Simulation summary

| crystal | space group | system | functional | remark | overall reaction energy per atom removed [eV] |
|---|---|---|---|---|---|
| HfF$_4$(100) + 1 HfF$_4$ unit | - | reaction Hf* + 4 F* + Sn(acac)2(g) → HfF3(acac)(g) + SnF(acac)(g) at the added Hf atom (originally bonded to 6 F), periodic surface cell, 1.52 nm² in area | r2SCAN+rVV10 | this method missed its lab check on which materials etch | 1.59 |
| (0001) LaF$_3$ | - | reaction La* + 3 F* + 2 Ga(NMe2)3(g) → La vacancy + LaF(NMe2)2(g) + 2 GaF(NMe2)2(g) at a top La atom (originally bonded to 9 F), periodic surface cell, 1.33 nm² in area | HSE06-D3(BJ)//r2SCAN+rVV10 | r2SCAN+rVV10 missed its lab check on which materials etch | 7.39 |
| fluorinated beta-Ga$_2$O$_3$(010), 11.6 F/nm² | - | reaction Ga* + 3 F* + Htfac(g) → Ga vacancy + GaF2(tfac)(g) + HF(g) (tfac = trifluoroacetylacetonate) at a top Ga atom (originally bonded to 3 F and 2 O), periodic surface cell, 1.37 nm² in area | HSE06-D3(BJ)//r2SCAN+rVV10 | r2SCAN+rVV10 missed its lab check on which materials etch; the surface is metastable, as it has a lower form | 3.44 |
| amorphous form of AlF$_3$ | - | reaction Al* + 3 F* + 3 SiH4(g) → Al vacancy + AlH3(g) + 3 SiH3F(g) at a top Al atom (originally bonded to 5 F), periodic surface cell, 1.39 nm² in area | RPBE//r2SCAN+rVV10 | r2SCAN+rVV10 missed its lab check on which materials etch; one site of one small amorphous model | 4.31 |
| β-ZrF$_4$(100) slab | - | reaction Zr* + 4 F* + 3 HI(g) → Zr vacancy + ZrFI3(g) + 3 HF(g) at a top Zr atom (originally bonded to 6 F), periodic surface cell, 1.54 nm² in area | HSE06-D3(BJ)//r2SCAN+rVV10 | r2SCAN+rVV10 missed its lab check on which materials etch | 3.71 |
| bulk ZrF4 | C2/c | etch reaction ZrF4(s) + Htfac(g) → ZrF3(tfac)(g) + HF(g) (tfac = trifluoroacetylacetonate) | r2SCAN+rVV10 | - | 2.47 |
| InF3(01-12) | - | reaction In* + 3 F* + 3 Hacac(g) → In vacancy + In(acac)3(g) + 3 HF(g) at a top In atom (originally bonded to 6 F), 1.17 nm² cell | HSE06-D3(BJ)//r2SCAN+rVV10 | r2SCAN+rVV10 missed its lab check on which materials etch | 3.26 |
| non-crystalline Al$_2$O$_3$ with 7.2 F atoms per square nanometre | - | reaction Al* + 3 F* + 3 HI(g) → Al vacancy + AlI3(g) + 3 HF(g) at a top Al atom (originally bonded to 2 O and 2 F), periodic surface cell, 1.11 nm² in area | r2SCAN+rVV10 | this method missed its lab check on which materials etch; one patch of a glass that a learned potential made; the surface is metastable, as it has a lower form | 4.28 |